## Sn$_{2}$GeSiO$_{8}$ [C2, No. 5], (100) plane strained biaxially by +0.75%
DFT-PBEsol results
average electron effective mass: 0.47 m0